Calculated properties

With r2SCAN+rVV10, we obtain for a Si dangling bond back-bonded to three O atoms near the interface of SiO₂ on Si₀.₅Ge₀.₅(001) strained to Si (3.6 Å into the amorphous SiO2 from interface 2, total charge 0, reaction: Si-Cl + H2O → Si-OH + HCl) (remark: one path at one site in one model; not checked against measurements) an energy of the transition state relative to the neutral passivated site alone and H2O in the gas of 0.79 eV and an energy of the final state relative to the neutral passivated site alone and H2O in the gas of -0.52 eV.
With r2SCAN+rVV10, we obtain for a Ge dangling bond (backed by two Si and one Ge) near the interface of SiO2 on relaxed Si0.25Ge0.75(001) (0.9 Å into the Si0.25Ge0.75 from interface 1, total charge 0, reaction: Ge-H + H2O → Ge-OH + H2) (remark: one path at one site in one model; an end point may not be fully relaxed; not checked against measurements) an energy of the transition state relative to the neutral passivated site alone and H2O in the gas of 1.39 eV.